Computed values

1. splitting of surface-bound CH3CH(CH3)NH into surface-bound CH3CH(CH3)N and one hydrogen adatom on the nickel/silicon-terminated (010) face of NiSi (b the shortest axis, c the longest): r2SCAN+rVV10//rev-vdW-DF2 (remark: not checked against measurements) ΔE_r (each adsorbed species calculated separately) -0.34 eV
2. Ge(110) with 1 ML on-top H (one per top Ge) and 26.5 O/nm² adsorbed, removal of one surface atom as GeO(g), 1.36 nm^2 surface supercell: rev-vdW-DF2//r2SCAN+rVV10 (remark: not checked against measurements; a rebuilt layer, which a real surface needn't reach; an upper bound) energy cost of removal at the easiest site found, with any ligands abstracted from the surface 2.29 eV
3. gaseous GeF, name: fluorogermylidyne radical: G0W0@ωB97X-D3(BJ)//ωB97X-D3(BJ) (remark: not checked against measurements) electron binding energy of occupied level 7, numbered downward from the highest with degenerate levels taken together 17.9 eV, electron binding energy of occupied level 8, numbered downward from the highest with degenerate levels taken together 35.6 eV
4. WCl6 adsorbed on Si-terminated tetragonal WSi2(112) precovered with 4.8 I per nm², 1.24 nm² cell: r2SCAN+rVV10//rev-vdW-DF2 (remark: the same calculation in rev-vdW-DF2 missed its lab check on clean surfaces; the layer rearranges into a higher form than its reference, and a lower one may exist) binding energy to the surface (negative if bound) -0.61 eV
5. InGaZnO4 (amorphous, surface OH: 6.9 nm⁻²), band of the Ga-O stretch of OH bonded to Ga (one mode per cell) at the reacting site before the step O-SiH3* + H2O → O-SiH2(OH)* + H2 (earlier: SiH3(NiPr2) binds at O-H and loses NiPr2 as HNiPr2), supercell cross-section 1.2 nm²: DFT-PBEsol (remark: one small patch, and a learned potential made the glass) mean bond distance of the stretching bonds 1.827 angstrom
6. gas-phase oxidative addition Rh(MeCp) + CH3OH → RhH(CH3O)(MeCp): PW6B95-D3(BJ)//ωB97X-D3(BJ) (remark: the same calculation in ωB97M-V missed its lab check on transition metals' reaction enthalpies) enthalpy change from reactants to products at 298 K -105.5 kJ/mol
7. ZrO2 + 6.25 at.% Nd (cation basis), orthorhombic Pbca, antipolar, with 1.56% of O sites empty to balance the dopant charge, -2% biaxial strain relative to the polar phase's (001) plane, lowest-energy orientation for this phase, one Zr30Nd2O63 SQS cell: DFT-PBEsol (remark: not checked against measurements) total energy relative to the ferroelectric orthorhombic (Pca2_1) film -32.9 meV per formula unit
8. SiH3 adsorbed at 2.9 PF3 nm⁻² precoverage on the Ni-terminated δ-Ni2Si(100) surface (axes b<a<c), cell cross-section 1.05 nm^2: optB88-vdW//rev-vdW-DF2 (remark: the same calculation in rev-vdW-DF2 missed its lab check on clean surfaces; the layer rearranges into a higher form than its reference, and a lower one may exist) formation energy referenced to gas-phase SiH4 and H2 -1.43 eV, E_ads − E_ads(clean surface), positive if weaker 0.20 eV
9. BN (F-43m), silicon–vacancy defect pair (Si(B)–v(N)), charge +1, spin 1/2, about Cs symmetry, nucleus: B with 4 N at 1.54 to 1.57 Å, 2.54 Å from the atom with the most spin, mean of 2 alike: DD-PBE0 on HSE06 geometries isotropic ¹¹B hyperfine coupling constant 5.42 MHz, axial part b of the boron-11 hyperfine tensor (where A∥ = a + 2b) 0.87 MHz, e²qQ/h for ¹¹B -0.27 MHz, spin density integrated over the atom's Voronoi cell 0.005 electrons
10. ZrO2:(Ca,Nb) in the polar Pca2₁ phase, on 3.12% and 6.25% of cation sites respectively, zero stress, one Zr29Nb2CaO64 SQS supercell, coherent switching, oxygen moving across the cation planes, Pbcm pathway: DFT-r2SCAN (remark: not checked against measurements) activation barrier for ferroelectric switching 137.3 meV per formula unit, energy difference between the reversed and initial states at fixed dopant positions -0.6 meV per formula unit, P_s = ΔP/2 along the c axis 67.9 μC/cm²
11. the aqueous cleavage of the Si-O bond of Si(OSiH3)2(OH)-OH (a cluster model of SiO2) by HF with H3PO4, 3 further explicit waters, etchant at 1 mol/L, its parts already together, associative path: PBE0-D3(BJ)/SMD//B3LYP-D4 (remark: this method missed its lab check; in ωB97M-V/SMD it lies below a neighboring minimum, so is no barrier from that side) Gibbs free energy change from the isolated reactants to the second transition state (hydrogen transfer) at 25 °C 28.6 kJ/mol
12. P-4m2 Si3Ge with 1.9×10²⁰ B atoms/cm³ occupying 0.521% of the Si positions, ordered alloy, periodic array of neutral dopants, site beside 4 Si, at the undoped r2SCAN lattice, site symmetry -42m: DFT-r2SCAN (remark: not checked against measurements; another form is close in energy, and other methods may prefer it) mean nearest-neighbour distance of boron 2.087 angstrom, shift of B away from its nominal lattice site 0.00 angstrom, avg. NN bond length of the replaced host atom (undoped) 2.362 angstrom, average linear lattice strain if the cell were allowed to relax -0.117 %, c-axis lattice strain upon cell relaxation -0.103 %, linear strain transverse to c on releasing the cell constraint -0.124 %